{"compound": "Sn₂Pd", "space_group": "I4₁/acd", "system": "(104) surface", "method": "r2SCAN", "surface formation energy [J m⁻²]": 0.65}
{"compound": "post-perovskite magnesium metasilicate", "system": "(001) surface", "method": "r2SCAN", "surface formation energy [J m⁻²]": 1.17}
{"compound": "Tl₂UO₄ (thallium uranate)", "space_group": "Cmce", "system": "(010) surface", "method": "r2SCAN+rVV10", "surface formation energy [J m⁻²]": 0.18}
{"compound": "NdAlO₃ (neodymium aluminate)", "space_group": "Cmcm", "system": "(310) surface", "method": "r2SCAN", "surface formation energy [J m⁻²]": 1.11}